DFT results

tetragonal ordered Fe₃Ga₀.₅In₀.₅ [P4/mmm], at 10 GPa / PBEsol / unit-cell parameter a: 3.668 Å / unit-cell edge length c: 7.106 Å / crystallographic density Dx: 9.026 g/cm3 / mean nearest-neighbour distance: 2.519 Å / ⟨dNN⟩ (In site, 12-fold coordination): 2.607 Å
Co2PtNiSi4 [Pm] / r2SCAN / volume: 12.5 Å^3/atom
cubic intermetallic Ni₃Au [Fm3̄m] / PBEsol / mean density of states in a window of roughly ±0.2 eV centred on EF: 1.367 states/eV per atom / mean magnitude of the group velocity on the Fermi surface: 2.246 10⁵ m/s / DOS spin polarization near EF: -60.14 % / maximum spin magnetic moment on a single atom: 0.536 μ_B
rhombohedral HfVCN [R3m] / MACE-MPA-0 (machine-learned potential) / arithmetic mean of the Voigt and Reuss shear moduli: 133.0 GPa / modulus of elasticity (Hill average): 337.9 GPa / elastic stiffness constant C11: 420.9 GPa / elastic stiffness constant C12: 149.8 GPa / elastic stiffness constant C13: 153.8 GPa / elastic stiffness constant C33: 448.1 GPa
rhombohedral ordered AlP₀.₅As₀.₅ [R3m], +2.4% biaxial strain in the (0001) plane / PBE / relative change in the (0001) interplanar spacing: -1.139 %
monoclinic TaWMo₂Se₈ (tantalum tungsten molybdenum selenide) [Cm], +0.75% uniaxial strain along [001] / PBE+D3(BJ) / energy relative to the unstrained structure: 0.568 meV per atom / σ (uniaxial, tension positive): 1.271 GPa
monoclinic intermetallic Co₄NiPtCu₂ [P2/m] / LDA / E_f: 0.12 eV atom⁻¹
HoFe2Sn2 [I4/mmm] / MACE-MPA-0 (machine-learned potential) / E_f: -0.11 eV atom⁻¹
tetragonal HfSnTe₄ (hafnium tin telluride) [I4̄] / LDA / calculated minimum direct band gap: 0.510 eV
orthorhombic intermetallic Gd₂PrRu [Pnma] / PBE+U / E_f: -0.20 eV atom⁻¹
tetragonal Li₂SbNbO₆ [P4/m] / PBEsol / wavenumber of the lowest-lying optical phonon at the Brillouin zone centre (negative if imaginary): -170.7 cm^-1
IrV3O6 [R3m] / PBEsol+U / mean density of states in a window of roughly ±0.2 eV centred on EF: 0.502 states/eV per atom